DFT results

LAK + Boltzmann transport with a constant relaxation time predicts that MgNi2Sn (Fm-3m) (r2SCAN structure) (remark: the same calculation in r2SCAN missed its lab check on Hall coefficients for a constant mean free path) has an ordinary low-field Hall coefficient R_H at 295 K (negative for electrons) of 0.376 ×10⁻¹⁰ m³/C.

r²SCAN-D4//ωB97X-D3(BJ) gives the gas-phase dissociation WCl5(OMe2) → WCl4(OMe2) + Cl (remark: not checked against measurements) a 0 K bond dissociation energy of 2.97 eV.

r²SCAN with HSE06 band edges gives the point defect As_O in ordered Hf0.5Zr0.5O2 (Cmmm, orthorhombic) (Wyckoff site 4g with 1 Hf and 2 Zr neighbors at an average distance of 2.10 Å, under the growth conditions most favorable to the defect, Δμ_As = 0 eV and Δμ_O = -4.18 eV relative to the elemental phases) (remark: the host itself is unstable; the chemical potentials are unsure; not checked against measurements) an E_form (E_F at midgap) of 3.20 eV.

DLPNO-CCSD(T)/CBS//B3LYP-D4 plus ωB97M-V/SMD solvation gives the aqueous-phase reaction of HF, aided by H3O⁺, with the silicon nitride model compound SiF3-NH2 to break the Si–N bond (3 further explicit waters, etchant at 1 mol/L, its parts already together, a second alternative to the lowest path found, associative path) (remark: this method missed its lab check; rough, as a constrained structure stands in for a saddle; ωB97M-V's Si-N barriers are far below those from measured etch rates) a maximum Gibbs energy rise from the reactants or any minimum to a later transition state at 25 °C of 72.6 kJ mol⁻¹.

r²SCAN+rVV10 predicts that Hf0.5Zr0.5O2 in the polar orthorhombic Pca2_1 structure with La replacing 6.25% and Ge replacing 3.12% of the cations, charge-balanced by vacancies on 1.56% of the O sites (stress-free, one Zr15Hf14La2GeO63 SQS, monodomain, 1 = long axis, 3 = polarization direction with fluorite as the nonpolar reference) (remark: not checked against measurements) has an elastic stiffness constant C44 of 79 GPa, an elastic stiffness constant C55 of 73 GPa and an elastic stiffness constant C66 of 106 GPa.

harmonic transition-state theory on r²SCAN+rVV10//rev-vdW-DF2 predicts that the dissociation of adsorbed CHCHCCCH into adsorbed CHCHCCC and H on the Ni/Si-terminated NiSi(111) surface (remark: the same calculation in rev-vdW-DF2 missed its lab check on barriers) has a log10 of the forward rate coefficient in s⁻¹ at 200 °C of -6.2, a log10 of the forward rate coefficient in s⁻¹ at 300 °C of -2.7, a log10 of the forward rate coefficient in s⁻¹ at 400 °C of -0.2 and a 300 °C reverse rate constant per site at unit coverages, log10(k/s⁻¹) of 0.4.

r²SCAN+rVV10 predicts that fluorinated monoclinic ZrO2(001), with 7.5 bridging F per nm², after adsorbing 3.7 HF per nm² (1.07 nm² cell) (remark: from a provisional projection) has a ⟨ICOHP⟩ before modification (intact back bonds to F and O, surface Zr receiving 1 added F) of -4.61 eV and a ⟨ICOHP⟩ after modification (intact back bonds to F and O, surface Zr with 1 added F) of -3.76 eV.

HSE06 on r²SCAN+rVV10 geometries predicts that P42/nmc-phase HfO2 whose cation sites are 3.12% Ca and whose O sites are 1.56% vacant, the vacancies compensating the dopant (in-plane lattice fixed to the polar phase's (111) plane at -2% biaxial strain, most stable orientation of this phase, one Hf31CaO63 special quasirandom structure) (remark: not checked against measurements; the tetragonal cell is distorted, and is tetragonal only on average) has a highest occupied level relative to that of the polar Pca2_1 film, aligned at the anions of -0.14 eV and an anion-aligned conduction band edge, with the polar Pca21 film's conduction band edge as zero of 0.35 eV.